crystal, system, method, remark, result
CoCp2 adsorbed on bare β-Si3N4(0001), "coverage 0.67 per nm², intact", r2SCAN+rVV10, "not checked against measurements; partly dissociated, with a bond stretched by over 18%; the surface is metastable, as it has a lower form", adsorption energy (negative if bound) -4.04 eV
ClF3 adsorption on clean P6_3mc ZnO(10-10), "coverage 0.75 × 10¹⁴ cm⁻², molecular state", ωB97M-V//r2SCAN+rVV10, "not checked against measurements; at best metastable, as a reacted form is lower in r2SCAN+rVV10", adsorption energy (negative if bound) -1.63 eV
AlI3 adsorbed on the Al-terminated (110) face of Al3Ta after preadsorption of 3.6 N(CH3)2 species per nm², slab cell with a surface area of 1.4 nm², rev-vdW-DF2, "this method missed its lab check on clean surfaces; the layer rearranges into a higher form than its reference, and a lower one may exist; it may split as it lands", adsorption energy (negative if bound) -1.46 eV; change in adsorption energy from the clean surface (positive if weaker) 1.20 eV
B2H6 adsorbed on α-cristobalite SiO2(101) with 4.9 F per nm², "coverage 0.61 per nm², intact", HSE06-D3//r2SCAN+rVV10, not checked against measurements, adsorption energy (negative if bound) -0.27 eV
AlCl3 adsorbate on the Al-terminated (100) surface of RuAl precovered with 2.5 C₂H₅C₅H₄ per nm², slab cell with a surface area of 1.61 nm², RPBE//rev-vdW-DF2, the same calculation in rev-vdW-DF2 missed its lab check on clean surfaces; the search may have missed a lower arrangement of the layer, adsorption energy (negative if bound) 0.14 eV
SiH4 adsorbed on Mo(321) already carrying 10.8 F adatoms per square nanometre, slab cell with a surface area of 1.11 nm², rev-vdW-DF2, "this method missed its lab check on clean surfaces; the layer rearranges into a higher form than its reference, and a lower one may exist; an adsorbed state may be short-lived; it may split as it lands", adsorption energy (negative if bound) -0.79 eV
Al(CH3)2Cl adsorbed on the Al-terminated (110) face of Al3Ti after preadsorption of 3.6 N(CH3)2 species per nm², slab cell with a surface area of 1.4 nm², optB88-vdW//rev-vdW-DF2, the same calculation in rev-vdW-DF2 missed its lab check on clean surfaces; an adsorbed state may be short-lived, adsorption energy (negative if bound) -0.71 eV
XeF2 on Si(111) terminated by one Cl atom per surface Si atom, "coverage 0.87 × 10¹⁴ cm⁻², molecular state", HSE06-D3//r2SCAN+rVV10, "not checked against measurements; at best metastable, as a reacted form is lower in r2SCAN+rVV10", adsorption energy (negative if bound) -0.22 eV